Calculated properties

According to r2SCAN, triclinic Rb3CaF6 (space group P-1) has an average partial charge on rubidium by Bader partitioning of 0.90 e, an average partial charge on calcium by Bader partitioning of 1.67 e and an average partial charge on fluorine by Bader partitioning of -0.73 e.

According to r2SCAN+rVV10, C4H10N8O6 (space group P-1) has an average partial charge on carbon by Bader partitioning of 1.45 e, an average partial charge on hydrogen by Bader partitioning of 0.54 e, an average partial charge on oxygen by Bader partitioning of -0.79 e and an average partial charge on nitrogen by Bader partitioning of -0.80 e.

According to r2SCAN, tetragonal Mn2Co2Ir2GaAl (space group P-4m2) has an average partial charge on manganese by Bader partitioning of 0.80 e, an average partial charge on cobalt by Bader partitioning of -0.16 e, an average partial charge on iridium by Bader partitioning of -1.92 e, an average partial charge on gallium by Bader partitioning of 0.50 e and an average partial charge on aluminum by Bader partitioning of 2.06 e.

According to r2SCAN, tetragonal Ca2PdPt3Ge4 (space group P-4m2) has an average partial charge on calcium by Bader partitioning of 1.46 e, an average partial charge on palladium by Bader partitioning of -0.50 e, an average partial charge on platinum by Bader partitioning of -1.20 e and an average partial charge on germanium by Bader partitioning of 0.29 e.

According to r2SCAN, orthorhombic Ba2CaOsN4 (space group Pmmn) has an average partial charge on barium by Bader partitioning of 1.35 e, an average partial charge on calcium by Bader partitioning of 1.44 e, an average partial charge on osmium by Bader partitioning of 1.59 e and an average partial charge on nitrogen by Bader partitioning of -1.43 e.

According to r2SCAN+rVV10, monoclinic Na2Al2Se3S (space group C2) has an average partial charge on sodium by Bader partitioning of 0.86 e, an average partial charge on aluminum by Bader partitioning of 2.27 e, an average partial charge on selenium by Bader partitioning of -1.55 e and an average partial charge on sulfur by Bader partitioning of -1.61 e.

At the r2SCAN level, tetragonal HfTaCu2Si4 (space group P4mm) shows an average partial charge on hafnium by Bader partitioning of 1.48 e, an average partial charge on tantalum by Bader partitioning of 1.09 e, an average partial charge on copper by Bader partitioning of -0.23 e and an average partial charge on silicon by Bader partitioning of -0.53 e.

At the r2SCAN level, tetragonal AcRuPN (space group P4/nmm) shows an average partial charge on actinium by Bader partitioning of 1.89 e, an average partial charge on ruthenium by Bader partitioning of -0.28 e, an average partial charge on phosphorus by Bader partitioning of 0.40 e and an average partial charge on nitrogen by Bader partitioning of -2.02 e.

According to r2SCAN, barite-type BaSeO4 has an average partial charge on barium by Bader partitioning of 1.72 e, an average partial charge on selenium by Bader partitioning of 2.95 e and an average partial charge on oxygen by Bader partitioning of -1.17 e.

At the r2SCAN+rVV10 level, USnTe (space group P4/nmm) shows an average partial charge on uranium by Bader partitioning of 1.52 e, an average partial charge on tin by Bader partitioning of -0.49 e and an average partial charge on tellurium by Bader partitioning of -1.03 e.

At the r2SCAN+rVV10 level, monoclinic Rb2Nb3Cl9 (space group C2/m) shows an average partial charge on rubidium by Bader partitioning of 0.87 e, an average partial charge on niobium by Bader partitioning of 1.39 e and an average partial charge on chlorine by Bader partitioning of -0.66 e.

According to r2SCAN, tetragonal BaIn3Ge (space group I4mm) has an average partial charge on barium by Bader partitioning of 1.28 e, an average partial charge on indium by Bader partitioning of -0.18 e and an average partial charge on germanium by Bader partitioning of -0.74 e.

According to r2SCAN+rVV10, monoclinic KPtCl6 (space group C2/c) has an average partial charge on potassium by Bader partitioning of 0.88 e, an average partial charge on platinum by Bader partitioning of 1.11 e and an average partial charge on chlorine by Bader partitioning of -0.33 e.

At the r2SCAN level, monoclinic Mg3NiGa3 (space group C2/m) shows an average partial charge on magnesium by Bader partitioning of 1.55 e, an average partial charge on nickel by Bader partitioning of -1.14 e and an average partial charge on gallium by Bader partitioning of -1.17 e.

At the r2SCAN level, tetragonal MnNi14Sb (space group P4/mmm) shows an average partial charge on manganese by Bader partitioning of 0.70 e, an average partial charge on nickel by Bader partitioning of -0.07 e and an average partial charge on antimony by Bader partitioning of 0.34 e.

According to r2SCAN+U, triclinic Tl4MgNi4O12 (space group P1) has an average partial charge on thallium by Bader partitioning of 1.57 e, an average partial charge on magnesium by Bader partitioning of 1.74 e, an average partial charge on nickel by Bader partitioning of 1.36 e and an average partial charge on oxygen by Bader partitioning of -1.12 e.

At the r2SCAN level, hexagonal Sc3Ru3Ge2Si (space group P-62m) shows an average partial charge on scandium by Bader partitioning of 1.58 e, an average partial charge on ruthenium by Bader partitioning of -0.95 e, an average partial charge on germanium by Bader partitioning of -1.12 e and an average partial charge on silicon by Bader partitioning of 0.36 e.

At the r2SCAN level, monoclinic Pa5Zr (space group C2/m) shows an average partial charge on protactinium by Bader partitioning of -0.10 e and an average partial charge on zirconium by Bader partitioning of 0.49 e.

According to r2SCAN, hexagonal MgNi3Ga2 (space group P6/mmm) has an average partial charge on magnesium by Bader partitioning of 1.54 e, an average partial charge on nickel by Bader partitioning of -0.68 e and an average partial charge on gallium by Bader partitioning of 0.25 e.

At the r2SCAN level, orthorhombic Mn4AlGe (space group Pmc21) shows an average partial charge on manganese by Bader partitioning of 0.08 e, an average partial charge on aluminum by Bader partitioning of 0.62 e and an average partial charge on germanium by Bader partitioning of -0.95 e.

At the r2SCAN level, orthorhombic Ca2SnO4 (space group Pbam) shows an average partial charge on calcium by Bader partitioning of 1.57 e, an average partial charge on tin by Bader partitioning of 2.49 e and an average partial charge on oxygen by Bader partitioning of -1.41 e.

At the r2SCAN+rVV10 level, C26H37ClO6SSi (space group P1) shows an average partial charge on hydrogen by Bader partitioning of 0.03 e, an average partial charge on silicon by Bader partitioning of 2.98 e, an average partial charge on carbon by Bader partitioning of 0.05 e, an average partial charge on oxygen by Bader partitioning of -1.28 e, an average partial charge on sulfur by Bader partitioning of 2.62 e and an average partial charge on chlorine by Bader partitioning of -0.22 e.

At the r2SCAN+rVV10 level, triclinic C38H32F2N2Si2 (space group P-1) shows an average partial charge on nitrogen by Bader partitioning of -0.55 e, an average partial charge on hydrogen by Bader partitioning of 0.05 e, an average partial charge on silicon by Bader partitioning of 3.03 e, an average partial charge on carbon by Bader partitioning of -0.13 e and an average partial charge on fluorine by Bader partitioning of -0.88 e.

At the r2SCAN+rVV10 level, CrTa2Se2S4 (space group R3m) shows an average partial charge on chromium by Bader partitioning of 1.14 e, an average partial charge on tantalum by Bader partitioning of 1.86 e, an average partial charge on selenium by Bader partitioning of -0.56 e and an average partial charge on sulfur by Bader partitioning of -0.94 e.